| crystal | symmetry | theory | DOS at the Fermi level [per eV per atom] |
|---|---|---|---|
| orthorhombic Ga4MnY | Pmma | DFT (r2SCAN) | 0.35 |